DFT results

crystal & space group & system & functional & remark & result \\
\hline
α-Si$_{3}$N$_{4}$ & - & Sb incorporated on the Si sublattice, Wyckoff 6c, CN = 4 (N), d$_{avg}$ = 1.74 Å & G₀W₀@r²SCAN + r²SCAN relaxation energies & an unsure finite-size correction; the carriers may be the host's own; a charge may not be stable; the host's gap may be too narrow; not converged with the cell's size; not checked against measurements & (2-/3-) defect level above the top of the valence band 5.88 eV \\
In on W's site in free-standing monolayer 2H-WS2 & - & - & HSE06 & such values missed their lab check & (-/2-) defect level above the top of the valence band 2.37 eV; (-/2-) defect level below the bottom of the conduction band -0.01 eV; defect level ε(-1/-2) with respect to the vacuum level -3.74 eV \\
t-HfO$_{2}$ & - & Al incorporated on the Hf sublattice & HSE06 & the host's gap may be too narrow; not checked against measurements & (+/-) defect level above the top of the valence band 1.51 eV; (+/-) defect level below the bottom of the conduction band 4.81 eV \\
Se on Sn's site in free-standing monolayer SnSe (puckered) & - & - & rev-vdW-DF2 & depends on the cell's size; the same atoms are lower as another defect; one charge is never the lowest in HSE06 (negative U); such values missed their lab check & (0/-) defect level above the top of the valence band -0.01 eV; (0/-) defect level below the bottom of the conduction band 1.02 eV; defect level ε(0/-1) with respect to the vacuum level -4.55 eV \\
Al$_{7}$BN$_{8}$ & No. 8 & As incorporated on the B sublattice, chemically ordered alloy & G₀W₀@r²SCAN + r²SCAN relaxation energies & the host's gap may be too narrow; not converged with the cell's size; not checked against measurements & (2+/0) defect level above the top of the valence band 2.94 eV; (0/2-) defect level above the top of the valence band 4.30 eV \\
monolayer 2H-MoS$_{2}$:V (free-standing), V on the Mo site with an adjacent vacancy of S & - & - & r²SCAN+rVV10 + spin-orbit coupling & such values missed their lab check & (-/2-) defect level above the top of the valence band 2.44 eV; (-/2-) defect level below the bottom of the conduction band -0.72 eV; defect level ε(-1/-2) with respect to the vacuum level -3.68 eV \\
additional Ba atom in carbon-doped oxide (SiCOH) with one methyl per Si atom & - & mean of per-cell minimum-energy sites & DD-PBE0 on r²SCAN geometries & not checked against measurements; the glass is a bond-switching model & (2+/0) defect level above the top of the valence band 5.91 eV \\
bixbyite In2O3 & Ia-3 & C on O's site next to C on O's site, in its lowest form at each charge & HSE06 & not checked against measurements & (4+/2+) defect level above the top of the valence band 1.54 eV; pressure coefficient of ε(+4/+2) − E$_{V}$ -38 meV/GPa; ∂(E$_{CBM}$ − ε(+4/+2))/∂P 75 meV/GPa \\
α-TeO$_{2}$ & No. 92 & Cu interstitial & DD-RSH-CAM & a lower state may be missing; less sure for a partly filled d or f shell; the host's gap may be too wide; this method missed its lab check & (2+/+) defect level above the top of the valence band 2.77 eV; (2+/+) defect level below the bottom of the conduction band 2.16 eV; (+/-) defect level above the top of the valence band 3.33 eV; (+/-) defect level below the bottom of the conduction band 1.60 eV \\
Mn_W–H_ad complex in free-standing monolayer 2H-WSe$_{2}$ & - & - & r²SCAN+rVV10 & the same atoms are lower as another defect; such values missed their lab check & (+/0) defect level above the top of the valence band 0.29 eV; (+/0) defect level below the bottom of the conduction band 1.41 eV; defect level ε(+1/0) with respect to the vacuum level -5.05 eV; (0/-) defect level above the top of the valence band 1.15 eV; (0/-) defect level below the bottom of the conduction band 0.55 eV; defect level ε(0/-1) with respect to the vacuum level -4.19 eV \\
4H-SiC & No. 186 & N interstitial, total spin moment of 1 μB in the 0 charge state and 0 μB in the -1 charge state, with a metastable structure in the 0 charge state & r²SCAN & this method missed its lab check & (0/-) defect level above the top of the valence band 1.46 eV; (0/-) defect level below the bottom of the conduction band 1.14 eV \\
indium phosphide (InP) & - & Re incorporated on the In sublattice & HSE06 & spin-orbit coupling matters here, and is left out; less sure for a partly filled d or f shell & (+/0) defect level above the top of the valence band 0.52 eV; (+/0) defect level below the bottom of the conduction band 0.90 eV \\
magnesium oxide (MgO) & - & magnesium–oxygen divacancy, ground-state configuration in each charge state & DD-r²SCAN & not checked against measurements & (0/-) defect level above the top of the valence band 4.86 eV; pressure coefficient of ε(0/-1) − E$_{V}$ -4 meV/GPa; ∂(E$_{CBM}$ − ε(0/-1))/∂P 68 meV/GPa \\
monoclinic Ga$_{2}$O$_{3}$ & - & Ga interstitial, ground-state configuration in each charge state & HSE06 & not checked against measurements & (3+/+) defect level above the top of the valence band 3.57 eV; pressure coefficient of ε(+3/+1) − E$_{V}$ 9 meV/GPa; ∂(E$_{CBM}$ − ε(+3/+1))/∂P 38 meV/GPa \\
S on O's site in free-standing monolayer SnO & - & - & r²SCAN+rVV10 + spin-orbit coupling & an unsure charge correction; such values missed their lab check & (-/2-) defect level above the top of the valence band 3.37 eV; (-/2-) defect level below the bottom of the conduction band 0.03 eV; defect level ε(-1/-2) with respect to the vacuum level -2.49 eV \\
zinc-blende CdS & - & Sb incorporated on the Cd sublattice & r²SCAN with HSE06 band edges & - & (2+/+) defect level above the top of the valence band 0.46 eV; (2+/+) defect level below the bottom of the conduction band 1.65 eV \\
ordered Ga$_{0.125}$Al$_{0.875}$N & No. 8 & W interstitial, chemically ordered alloy & DD-RSH-CAM & a lower state may be missing; spin-orbit coupling matters here, and is left out; less sure for a partly filled d or f shell; this method missed its lab check & (5+/4+) defect level above the top of the valence band 0.59 eV; (5+/4+) defect level below the bottom of the conduction band 5.39 eV; (4+/3+) defect level above the top of the valence band 1.57 eV; (4+/3+) defect level below the bottom of the conduction band 4.42 eV; (3+/2+) defect level above the top of the valence band 2.78 eV; (3+/2+) defect level below the bottom of the conduction band 3.20 eV \\
HfZrO4 & Cmmm & In on Hf's site & HSE06 & a lower state may be missing; a charge may not be stable; the host's gap may be too narrow; not checked against measurements & (0/-) defect level above the top of the valence band 0.41 eV; (0/-) defect level below the bottom of the conduction band 4.90 eV \\
gallium nitride (GaN) & - & Ti incorporated on the Ga sublattice, ground-state configuration in each charge state & HSEsol & not checked against measurements & (+/0) defect level above the top of the valence band 3.03 eV; pressure coefficient of ε(+1/0) − E$_{V}$ 10 meV/GPa; ∂(E$_{CBM}$ − ε(+1/0))/∂P 27 meV/GPa \\
α-quartz SiO$_{2}$ & No. 154 & Cr incorporated on the Si sublattice, overall spin moment 2 μB when the defect charge is 0, 3 μB when it is -1 & DD-r²SCAN & - & (0/-) defect level above the top of the valence band 5.68 eV; (0/-) defect level below the bottom of the conduction band 4.90 eV \\
zinc oxide (ZnO) & - & Fe interstitial & r²SCAN with HSE06 band edges & a lower state may be missing; less sure for a partly filled d or f shell; the host's gap may be too narrow & (2+/+) defect level above the top of the valence band 2.20 eV; (2+/+) defect level below the bottom of the conduction band 0.34 eV \\
Ag adsorbed on free-standing single-layer h-BN & - & - & r²SCAN+rVV10 + spin-orbit coupling & such values missed their lab check & (+/0) defect level above the top of the valence band 0.51 eV; defect level ε(+1/0) with respect to the vacuum level -5.53 eV; (0/-) defect level above the top of the valence band 4.16 eV; defect level ε(0/-1) with respect to the vacuum level -1.88 eV \\
indium gallium zinc oxide (InGaZnO$_{4}$) & No. 10 & defect pair of antisite Ga on the Zn sublattice and a vacancy on the O sublattice, cations ordered, O site, first shell of 2 Ga + 2 Zn with mean distance 1.99 Å, m$_{tot}$ = 1 μB at q = +2 and 0 μB at q = +1, metastable (not lowest-energy) state at q = +2 & DD-r²SCAN & one charge is never the lowest (negative U); the pair isn't bound at some charges & (2+/+) defect level above the top of the valence band 2.32 eV; (2+/+) defect level below the bottom of the conduction band 1.76 eV \\
anosovite-type Ta$_{3}$N$_{5}$ & - & P incorporated on the N sublattice, 8f position, CN = 4 (Ta), average neighbour distance 2.12 Å & HSE06 & - & (4+/0) defect level above the top of the valence band 1.82 eV; (4+/0) defect level below the bottom of the conduction band 0.45 eV \\